Calculated properties

According to HSE06, silver substituting for zinc adjacent to tin substituting for zinc in wurtzite ZnO (in its lowest form at each charge) (remark: not checked against measurements) has a (2+/+) double donor level above the valence band of 0.41 eV, a ∂(ε(+2/+1) − E_VBM)/∂P of -9 meV/GPa and a pressure coefficient of the energy separation from the (+2/+1) level up to the CBM of 25 meV/GPa.

At the r2SCAN level, yttrium substituting for aluminum adjacent to zinc substituting for aluminum in 2H-AlN (in its lowest form at each charge) (remark: its two charges lie on unlike sites or axes; one charge would lose its carrier to a band; not checked against measurements) shows a (+/0) donor level above the valence band of -0.07 eV, a ∂(ε(+1/0) − E_VBM)/∂P of -1 meV/GPa and a pressure coefficient of the energy separation from the (+1/0) level up to the CBM of 43 meV/GPa.

At the HSE06 + a hydrogenic model with r2SCAN's band mass level, tin substituting for aluminum in luzonite Ga3AlAs4 (an ordered alloy) (remark: this method missed its lab check) shows a (+/0) donor level above the valence band of 1.67 eV and a (+/0) donor level below the conduction band of 0.00 eV.

According to HISS, Ba on Hf's site next to Ta on Hf's site in monoclinic HfO2 (P21/c) (net spin 0 μB at charge +1 and 1 μB at charge 0) (remark: one charge is never the lowest (negative U); this method missed its lab check) has a (+/0) donor level above the valence band of 2.06 eV and a (+/0) donor level below the conduction band of 4.52 eV.

At the r2SCAN+rVV10 on r2SCAN geometries level, an extra In atom in densified amorphous SiO2 (mean over cells' lowest sites) (remark: not checked against measurements; the glass is a bond-switching model) shows a (3+/+) transition level above the valence band of 0.69 eV and a (+/0) donor level above the valence band of 5.09 eV.

At the HISS level, technetium substituting for titanium in tetragonal SrTiO3 (I4/mcm) (net spin 3 μB at charge 0 and 2 μB at charge -1) (remark: depends on the cell's size; may include a distortion of the host itself; this method missed its lab check) shows a (0/-) acceptor level above the valence band of 3.81 eV and a (0/-) acceptor level below the conduction band of 0.24 eV.

According to r2SCAN with HSE06 band edges, Au on Be's site in wurtzite BeO (P63mc) (remark: spin-orbit coupling matters here, and is left out; less sure for a partly filled d or f shell; the host's gap may be too narrow; this method missed its lab check) has a (+/0) donor level above the valence band of 2.70 eV, a (+/0) donor level below the conduction band of 6.87 eV, a (0/-) acceptor level above the valence band of 3.61 eV and a (0/-) acceptor level below the conduction band of 5.95 eV.

At the HSE06 level, the carbon self-interstitial adjacent to a fluorine interstitial in 4H-SiC (P63mc) (in its lowest form at each charge) (remark: not checked against measurements) shows a (2-/3-) triple acceptor level above the valence band of 3.00 eV, a ∂(ε(-2/-3) − E_VBM)/∂P of 15 meV/GPa and a pressure coefficient of the energy separation from the (-2/-3) level up to the CBM of -13 meV/GPa.